First-principles data

B19 TiAu martensite (101) (outermost layer Au, subsurface Au and, on the other side, outermost layer Ti, subsurface Ti) was studied in r2SCAN, where its mean surface excess energy per unit area equals 1.87 J m⁻² and its average of the principal surface stresses (mean of both faces, tension positive) equals 0.8 N/m.
Within DD-RSH-CAM, a substitutional lithium impurity at the strontium site in SrAgSF [P4/nmm, no. 129] (remark: The perfect crystal gains by a distortion that a defect or a carrier set off in another calculation, so it is probably unstable at 0 K, and these numbers are for the undistorted form) is found to have a (0/−1) charge transition level above the VBM of 0.05 eV and a (0/−1) charge transition level below the CBM of 3.07 eV.
Within r2SCAN, Sr$_5$Ge$_2$N$_6$ (110) [C2/c, no. 15] (outermost layer N, subsurface Sr, GeN, Sr, N and Sr, from the bulk band edges) is found to have an electron affinity of 0.86 eV.
The (10$\bar{1}$) face of Cu$_2$O(SO$_4$) [C2/m, no. 12] (outermost layer O, subsurface O and Cu) was studied in r2SCAN, where its surface formation energy equals 0.29 J m⁻².
Within r2SCAN, γ2-CoZn$_{13}$ (110) (outermost layer Zn, subsurface 2 Zn) is found to have an E$_{vac}$ − E$_F$ of 4.43 eV.
Within r2SCAN, a small electron polaron in ZnAs$_2$ [P4$_3$2$_1$2, no. 96] (remark: no self-trapped carrier was found) is found to have an energy gain of the trapped state over the delocalized state of 0.00 eV.
The complex formed by a substitutional carbon impurity at the sulfur site and a substitutional selenium impurity at the sulfur site in molybdenite (MoS$_2$) [P6$_3$/mmc, no. 194] was studied in HSE06 (remark: C_S–Se_S(-2) has its parts in two layers; shallow levels aren't counted), where its most negative stable charge state equals -2 e.
Np$_3$O$_8$F$_2$ [P$\bar{1}$, no. 2] was studied in r2SCAN+rVV10, where its volume per atom equals 16.1 A^3/atom.
Within HSE06, the (01-11) surface of Ba3HfSn2O9 [P-3m1] (ending in Ba3O3 over HfSn2O6, from the bulk band edges) is found to have an electron affinity of 0.42 eV.
Al on Sc's site next to a vacancy of Sc in cubic Sc2O3 [Ia-3] was studied in r2SCAN, where its metastable (0/−1) charge transition level above the VBM equals 1.29 eV, its metastable (−1/−2) charge transition level above the VBM equals 1.04 eV and its metastable (−2/−3) charge transition level above the VBM equals 1.15 eV.
A substitutional zirconium impurity at the yttrium site in SrY$_2$Si$_3$O$_{10}$ [P$\bar{1}$, no. 2] (2i site at (0.34, 0.24, 0.69)) was studied in HSE06, where its (+1/0) charge transition level above the VBM equals 5.45 eV, its (+1/0) charge transition level below the CBM equals 1.37 eV, its (0/−1) charge transition level above the VBM equals 6.36 eV, its (0/−1) charge transition level below the CBM equals 0.46 eV, its (−1/−2) charge transition level above the VBM equals 6.43 eV and its (−1/−2) charge transition level below the CBM equals 0.39 eV.
Within r2SCAN with HSE06 band edges, V on Sn's site in Mg2SnGeP4 [I-4] is found to have a zero-phonon line for hole capture in charge state -1 of 1.14 eV, a relaxation energy E$_{rel}$ (hole capture, initial charge -1) of 0.16 eV, a mean phonon energy of the q → q + 1 hole-capture transition with q = -1 of 39 meV, a lower-bound estimate of the Huang–Rhys parameter S for hole trapping in charge state -1 of 4.0, a classical NMP hole-capture barrier (initial charge state -1) of 1.52 eV and a luminescence peak if a centre of charge -1 captures a hole radiatively of 0.98 eV.